{"formula": "cubic K3Ag3Sb2", "sg": "I-43m, cubic", "xc": "r²SCAN", "mean atomic volume [A^3/atom]": 31.1}